DFT results

Cu5Rh2 [P-1], substitutional zinc impurity at the copper site (next to 8 Cu and 4 Rh), substitution level 1/20 by LDA (remark: doubtful: it includes the strain energy of another functional's geometry) -> ΔE_sub -0.77 eV
Sb2AsS2 [C2/m], substitutional tungsten impurity at the arsenic site, substitution level 1/6 by HSE06+D3(BJ) (remark: doubtful: it includes the strain energy of another functional's geometry) -> ΔE_sub 3.64 eV
Al2CoS4 [I41/amd], substitutional mercury impurity at the aluminum site, substitution level 1/8 by r2SCAN+rVV10 (remark: not the ground state) -> ΔE_sub 4.09 eV
TaLaCa2O6 [R-3], substitutional zirconium impurity at the tantalum site, substitution level 1/7 by PBEsol -> ΔE_sub 1.64 eV
AlGa4P3Sb2 [Cm], substitutional lead impurity at the gallium site (site 2 of 4), substitution level 1/12 by PBEsol -> ΔE_sub 1.74 eV
In7Pd3 [Im-3m], substitutional bismuth impurity at the palladium site, substitution level 1/12 by AM05 (remark: doubtful: it includes the strain energy of another functional's geometry) -> ΔE_sub 2.59 eV
ordered AlP0.5As0.5 [R3], substitutional germanium impurity at the aluminum site (site 3 of 4), substitution level 1/16 by LDA (remark: doubtful: it includes the strain energy of another functional's geometry) -> ΔE_sub 1.32 eV
delafossite AgInO2 [R-3m], W substituting for Ag, 1 in 7 by r2SCAN+rVV10 (remark: doubtful: the run may have ended in a false, metastable or unconverged electronic or spin state) -> ΔE_sub 2.48 eV
PdSr2 [I4/mmm], substitutional gold impurity at the palladium site, substitution level 1/9 by r²SCAN -> ΔE_sub -0.43 eV
AlTaB [C2/c], substitutional chlorine impurity at the boron site, substitution level 1/10 by r2SCAN+SOC (remark: doubtful: it includes the strain energy of another functional's geometry) -> ΔE_sub 6.28 eV
Mo2Ti2C3 [R-3m], substitutional boron impurity at the carbon site (next to 6 Ti), substitution level 1/12 by r2SCAN+SOC -> ΔE_sub 1.35 eV
Nb3Sc2Ge3 [Amm2], substitutional arsenic impurity at the germanium site (site 2 of 4), substitution level 1/12 by PBEsol -> ΔE_sub -0.41 eV
Ga3Zn3Hf [R-3m], substitutional lead impurity at the gallium site, substitution level 1/12 by r²SCAN -> ΔE_sub 0.96 eV
ZrTl2Br6 [C2/m], substitutional zinc impurity at the thallium site, substitution level 1/8 by r2SCAN+rVV10 (remark: doubtful: it includes the strain energy of another functional's geometry) -> ΔE_sub 2.40 eV
WNi7 [P-6m2], Fe substituting for Ni (site 2 of 3), 1 in 21 by r²SCAN (remark: doubtful: it includes the strain energy of another functional's geometry) -> ΔE_sub 0.19 eV
CuBC4N4 [P-43m], substitutional gallium impurity at the nitrogen site, substitution level 1/16 by HSE06 -> ΔE_sub 4.18 eV
Co2AlSi2 [P-3m1], Pt substituting for Al, 1 in 6 by r²SCAN -> ΔE_sub 1.74 eV
Zn2Si2PAs3 [C2], substitutional tellurium impurity at the phosphorus site, substitution level 1/4 by r2SCAN+SOC -> ΔE_sub 1.82 eV
RuCaBN [P4/nmm], substitutional carbon impurity at the nitrogen site, substitution level 1/8 by HSE06 -> ΔE_sub 3.55 eV
Zr3AlC2 MAX phase [P63/mmc], Bi substituting for Zr (6-fold site), 1 in 18 by r2SCAN+SOC -> ΔE_sub 7.90 eV
C15 Pt2Eu, substitutional cobalt impurity at the platinum site, substitution level 1/16 by r²SCAN (remark: doubtful) -> ΔE_sub 1.48 eV
SnZn4Au3Ca2 [C222], substitutional palladium impurity at the gold site (8-fold site), substitution level 1/9 by r2SCAN+rVV10 -> ΔE_sub -0.44 eV
Pt6Pd2B [Fm-3m], Cu substituting for Pt, 1 in 24 by PBEsol -> ΔE_sub -0.23 eV
AlSb, substitutional boron impurity at the aluminum site, substitution level 1/27 by HSE06 -> ΔE_sub 2.27 eV
GaIn5P2Sb4 [Pmm2], substitutional cadmium impurity at the indium site (site 4 of 5), substitution level 1/10 by r2SCAN+D3(BJ) (remark: doubtful: it includes the strain energy of another functional's geometry) -> ΔE_sub 0.58 eV
AlIr7 [Fm-3m], substitutional mercury impurity at the aluminum site, substitution level 1/4 by PBEsol -> ΔE_sub 3.59 eV
ZnCd2Te3 [P1], substitutional aluminum impurity at the zinc site (site 2 of 2), substitution level 1/4 by r²SCAN -> ΔE_sub 1.11 eV
Pt3Ba [C2/m], substitutional calcium impurity at the barium site (20-fold site), substitution level 1/9 by PBEsol -> ΔE_sub 0.02 eV
MoAl4 [P1], Si substituting for Al (site 2 of 7), 1 in 24 by r²SCAN -> ΔE_sub 0.09 eV
CuPt7 [Fm-3m], substitutional cadmium impurity at the copper site, substitution level 1/4 by r2SCAN+SOC -> ΔE_sub -0.53 eV
Zn7MgS7Te [P1], substitutional indium impurity at the zinc site (site 3 of 7), substitution level 1/14 by r2SCAN+SOC (remark: doubtful: it includes the strain energy of another functional's geometry) -> ΔE_sub 1.95 eV
4Hb-TaS2, substitutional bromine impurity at the sulfur site (site 1 of 2), substitution level 1/24 by r2SCAN+D3(BJ) -> ΔE_sub 0.29 eV